With DFT-PBEsol, we obtain for WTi₃CN (#38) a density of states within about 0.2 eV of the Fermi level of 0.514 states/eV per atom.
Calculations on hexagonal diamond Sn (P63/mmc) (-0.5% biaxial strain in the (0001) plane) with SCAN yield a density of states within about 0.2 eV of the Fermi level of 0.052 states/eV per atom.
Calculations on CoPdHfSi$_2$ (I$\bar{4}$m2) with LAK yield a density of states within about 0.2 eV of the Fermi level of 0.571 states/eV per atom.
With LDA (VWN), we obtain for NbIrTiAl (F-43m) (remark: not the ground state) a density of states within about 0.2 eV of the Fermi level of 1.337 states/eV per atom, a mean Fermi velocity of 2.482 10⁵ m/s, a spin polarisation near the Fermi level of 4.42 % and a largest spin moment on one atom of 0.812 μB.